DFT results

Q: What does HSE06 hybrid DFT give for the Al_Si–C_i complex in silicon (charge 0, spin 1/2, about C2v symmetry, nucleus: Si with 4 Si at 2.36 to 2.37 Å, 4.95 Å from the atom with the most spin, mean of 4 alike) (remark: the isotropic part lacks core polarization)?
A: The isotropic HFCC of ²⁹Si is -4.47 MHz and the anisotropic ²⁹Si hyperfine constant b (A∥ = a + 2b) is -0.21 MHz.